CdKLiO$_2$ in C2/m, No. 12
functional: DFT (LDA)
CBM effective mass: 0.38 mₑ

Se$_2$SnSr in Pmc2$_1$, No. 26
functional: GLLB-SC
CBM effective mass: 0.18 mₑ

lanthanum copper oxyselenide in P4/nmm, No. 129
functional: DFT (LDA)
CBM effective mass: 0.35 mₑ

tungsten thiotetrabromide in P$\bar{1}$, No. 2
functional: r2SCAN+D3(BJ)
remark: doubtful
CBM effective mass: 3.70 mₑ

tungsten disulphide in P$\bar{6}$m2, No. 187, at 1.5 GPa
functional: DFT (LDA)
CBM effective mass: 0.57 mₑ

AsPSr$_2$Zn in Cmc2$_1$, No. 36
functional: mBEEF
CBM effective mass: 0.22 mₑ

Lu2NiZnO6 in C2/m
functional: DFT-PBEsol
CBM effective mass: 1.59 mₑ

GeSc2S4 in C2/m, on the lattice of GeIn2S4
functional: vdW-DF-cx
CBM effective mass: 0.71 mₑ

strontium stannate in Imma, No. 74, uniaxial [010] strain of +3.6%, laterally clamped
functional: DFT-PBEsol
CBM effective mass: 0.35 mₑ

Br$_6$Pb$_2$Sr in R$\bar{3}$m, No. 166
functional: rVV10
CBM effective mass: 0.43 mₑ

carbon tetrabromide in Fdd2, No. 43
functional: GLLB-SC
CBM effective mass: 1.47 mₑ

LaYAl2O6 in Imm2
functional: DFT-PBEsol
CBM effective mass: 0.78 mₑ

Ruddlesden-Popper Ba$_4$S$_{10}$Zr$_3$ in I4/mmm, No. 139
functional: DFT-PBEsol
CBM effective mass: 0.24 mₑ

CdMgSe$_6$Zn$_4$ in P3m1, No. 156
functional: GLLB-SC
CBM effective mass: 0.13 mₑ

ordered CdHf$_{0.5}$Ti$_{0.5}$O$_3$ in R3, No. 146, -3% uniaxial strain parallel to [0001]
functional: DFT-HSE06
CBM effective mass: 0.79 mₑ

GaB3N4 in Imm2, at 4 GPa
functional: rev-vdW-DF2
CBM effective mass: 0.43 mₑ

ordered Zn$_{2.5}$Cd$_{0.5}$BPO$_7$ in P1, No. 1
functional: GLLB-SC
CBM effective mass: 0.48 mₑ

C$_6$Cl$_4$O$_2$ in P2$_1$/c, No. 14, +1.5% (001) biaxial strain
functional: rVV10
remark: doubtful
CBM effective mass: 3.76 mₑ

Ag$_2$CoS$_4$Sn in I$\bar{4}$, No. 82
functional: mBEEF
CBM effective mass: 0.57 mₑ

HgO$_8$S$_2$Sr in R$\bar{3}$, No. 148
functional: WC
CBM effective mass: 0.88 mₑ

Ag$_2$Cl$_6$LuNa in R3, No. 146, at 6 GPa
functional: HLE17
CBM effective mass: 0.56 mₑ

C$_{28}$H$_{32}$CdO$_9$ in C2, No. 5, at 1.5 GPa
functional: HSE06+D3(BJ)
CBM effective mass: 2.71 mₑ

Ca4Bi2O in I4/mmm, +4.5% biaxial strain in the (100) plane, other dimensions held
functional: DFT-PBEsol
CBM effective mass: 0.22 mₑ

ordered GaP$_{0.875}$Sb$_{0.125}$ in I$\bar{4}$2m, No. 121, +1.6% (001) biaxial strain
functional: TPSS
CBM effective mass: 0.14 mₑ